Computed values

Task: estimate the r2SCAN result for tetragonal cobalt chromium nitride CoCrN2 (I-42d, #122).
Answer: cobalt 3d density of states at the Fermi energy per eV per cobalt atom 0.16, chromium 3d density of states at the Fermi energy per eV per chromium atom 0.054 and nitrogen 2p density of states at the Fermi energy per eV per nitrogen atom 0.045

Q: What does r2SCAN+rVV10 give for tetragonal Sr-Pd-Bi compound Sr4Pd3Bi8 (P-4m2, #115)?
A: The strontium 4d density of states at the Fermi energy per eV per strontium atom is 0.45, the palladium 4d density of states at the Fermi energy per eV per palladium atom is 0.35, the bismuth 6s density of states at the Fermi energy per eV per bismuth atom is 0.023 and the bismuth 6p density of states at the Fermi energy per eV per bismuth atom is 0.68.

Q: What does r2SCAN give for tetragonal Ca-Ni-Zn compound Ca2NiZn7 (P-4m2, #115)?
A: The calcium 3d density of states at the Fermi energy per eV per calcium atom is 0.60, the nickel 3d density of states at the Fermi energy per eV per nickel atom is 0.63 and the zinc 3d density of states at the Fermi energy per eV per zinc atom is 0.007.

Task: estimate the r2SCAN result for Au4AlSn5 (C2/m).
Answer: gold 5d density of states at the Fermi energy per eV per gold atom 0.079, aluminum 3p density of states at the Fermi energy per eV per aluminum atom 0.28, tin 5s density of states at the Fermi energy per eV per tin atom 0.083 and tin 5p density of states at the Fermi energy per eV per tin atom 0.42

Task: estimate the r2SCAN+rVV10 result for triclinic Au2Te3Se (P-1, #2).
Answer: gold 5d density of states at the Fermi energy per eV per gold atom 0.19, tellurium 5s density of states at the Fermi energy per eV per tellurium atom 0.023, tellurium 5p density of states at the Fermi energy per eV per tellurium atom 0.53 and selenium 4p density of states at the Fermi energy per eV per selenium atom 0.41

Task: estimate the r2SCAN result for TiVPt2 (P4/mmm).
Answer: titanium 3d density of states at the Fermi energy per eV per titanium atom 0.63, vanadium 3d density of states at the Fermi energy per eV per vanadium atom 0.82 and platinum 5d density of states at the Fermi energy per eV per platinum atom 0.18

Task: estimate the r2SCAN result for SrRh2Sb (R-3m).
Answer: strontium 4d density of states at the Fermi energy per eV per strontium atom 0.23, rhodium 4d density of states at the Fermi energy per eV per rhodium atom 0.54, antimony 5s density of states at the Fermi energy per eV per antimony atom 0.021 and antimony 5p density of states at the Fermi energy per eV per antimony atom 0.40

Task: estimate the r2SCAN result for monoclinic Mg-Ag-Ga compound MgAg3Ga (P21/c, #14).
Answer: silver 4d density of states at the Fermi energy per eV per silver atom 0.043, gallium 4s density of states at the Fermi energy per eV per gallium atom 0.089 and gallium 4p density of states at the Fermi energy per eV per gallium atom 0.47

Q: What does r2SCAN give for Rh3Zn3Ga (Cmmm)?
A: The rhodium 4d density of states at the Fermi energy per eV per rhodium atom is 0.37, the zinc 3d density of states at the Fermi energy per eV per zinc atom is 0.011, the gallium 4s density of states at the Fermi energy per eV per gallium atom is 0.042 and the gallium 4p density of states at the Fermi energy per eV per gallium atom is 0.22.

Task: estimate the r2SCAN result for monoclinic niobium vanadium carbide Nb2VC2 (C2/m, #12).
Answer: niobium 4d density of states at the Fermi energy per eV per niobium atom 0.46, vanadium 3d density of states at the Fermi energy per eV per vanadium atom 0.92 and carbon 2p density of states at the Fermi energy per eV per carbon atom 0.077

Task: estimate the r2SCAN result for orthorhombic Pd-Pt-Zn compound PdPtZn (Cmmm, #65).
Answer: palladium 4d density of states at the Fermi energy per eV per palladium atom 0.40, platinum 5d density of states at the Fermi energy per eV per platinum atom 0.46 and zinc 3d density of states at the Fermi energy per eV per zinc atom 0.010

Task: estimate the r2SCAN result for La2HfIn9 (P4/mmm).
Answer: lanthanum 5d density of states at the Fermi energy per eV per lanthanum atom 0.49, lanthanum 4f density of states at the Fermi energy per eV per lanthanum atom 0.11, hafnium 5d density of states at the Fermi energy per eV per hafnium atom 0.74, indium 5s density of states at the Fermi energy per eV per indium atom 0.074 and indium 5p density of states at the Fermi energy per eV per indium atom 0.23

Task: estimate the r2SCAN+rVV10 result for Ba2AuS (Pmmn).
Answer: barium 5d density of states at the Fermi energy per eV per barium atom 0.64, gold 5d density of states at the Fermi energy per eV per gold atom 0.023 and sulfur 3p density of states at the Fermi energy per eV per sulfur atom 0.083

Task: estimate the r2SCAN result for tetragonal lanthanum manganese nitride La3Mn2N6 (I4/mmm, #139).
Answer: lanthanum 5d density of states at the Fermi energy per eV per lanthanum atom 0.073, lanthanum 4f density of states at the Fermi energy per eV per lanthanum atom 0.055, manganese 3d density of states at the Fermi energy per eV per manganese atom 0.39 and nitrogen 2p density of states at the Fermi energy per eV per nitrogen atom 0.42

Q: What does r2SCAN+rVV10 give for Ba2Au3GaSb4 (P-4m2)?
A: The barium 5d density of states at the Fermi energy per eV per barium atom is 0.16, the gold 5d density of states at the Fermi energy per eV per gold atom is 0.10, the gallium 4s density of states at the Fermi energy per eV per gallium atom is 0.12, the gallium 4p density of states at the Fermi energy per eV per gallium atom is 0.15, the antimony 5s density of states at the Fermi energy per eV per antimony atom is 0.034 and the antimony 5p density of states at the Fermi energy per eV per antimony atom is 0.36.

Q: What does r2SCAN give for tetragonal Y-Mg-Cu compound Y3MgCu2 (P4/mmm, #123)?
A: The yttrium 4d density of states at the Fermi energy per eV per yttrium atom is 0.86 and the copper 3d density of states at the Fermi energy per eV per copper atom is 0.10.